[HSE06-D3(BJ)//r2SCAN+rVV10] amorphous Al2O3 with 7.2 OH/nm², reaction AlMe3 → AlMe2* + Me* (AlMe3 = trimethylaluminium) at a full inhibitor layer of acetic acid (bound by AcOH + OH* → C2H3O2* + H2O; 5.4 per nm²), less one molecule per cell,, simulation cell cross-section 1.11 nm² (remark: not checked against measurements; one patch of a glass that a learned potential made; other bonds change too; the reference layer relaxed to a lower form; the slab has a lower form): reaction energy (from the separated reactants to the adsorbed products) = 0.19 eV
[HSE06 on r2SCAN geometries] amorphous In2O3, O atom (bonded to 4 In; 3.39 Å from the defect) at interstitial H (charge +1; as a hydroxyl; nearest metals In at 2.5 Å, In at 2.5 Å, In at 2.6 Å, In at 2.7 Å and In at 2.8 Å) (remark: such values missed their lab check; a learned potential made the glass): quadrupole coupling C_Q of ¹⁷O = -2.15 MHz